Computed values

crystal  symmetry  case  functional  result
Y3Ir  Cmcm  -  DFT (r2SCAN)  longest distance from Y to its first shell of neighbours 2.907 Å
Y2TaN3O  Immm  at a pressure of 10 GPa  hybrid DFT (HSE06)  longest distance from Y to its first shell of neighbours 2.152 Å; change in volume -4.343 %